According to r2SCAN, vacancy-ordered double perovskite Cs2TeBr6 in Fm-3m (+1.5% uniaxial strain along [001]) has a theoretical lowest direct bandgap of 2.487 eV.
At the PBEsol level, CoNi2Si4V2 in P3m1 shows a unit-cell edge length a of 3.764 angstrom, a c of 9.692 angstrom, a ρ_calc of 5.452 g/cm³ and an average nearest-neighbor distance of 2.325 angstrom.